DFT results

crystal & space group & method & G$_{VRH}$ [GPa] & VRH-averaged elastic modulus E [GPa] & C11 [GPa] & C12 [GPa] & C13 [GPa] \\
\hline
CaAlGeH & No. 156 & DFT (PBEsol) & 40.70 & 97.87 & 149.6 & 47.09 & 24.85 \\